When tetragonal La8Zn (space group I4/mmm, no. 139) is calculated with MACE-MPA-0 (machine-learned potential), the elastic stiffness coefficient c44 is 24.47 GPa, the Poisson's ratio (Hill) is 0.249, the longitudinal acoustic velocity (polycrystalline average) is 2.748 km/s, the transverse elastic wave velocity in the polycrystal is 1.588 km/s and the ΘD (elastic) is 162.4 K.
When rhombohedral CdSnCl6 (space group R-3, no. 148) is calculated with MACE-MPA-0 (machine-learned potential), the elastic stiffness coefficient c44 is 13.72 GPa, the Poisson's ratio (Hill) is 0.219, the longitudinal acoustic velocity (polycrystalline average) is 3.007 km/s, the transverse elastic wave velocity in the polycrystal is 1.805 km/s and the ΘD (elastic) is 197.9 K.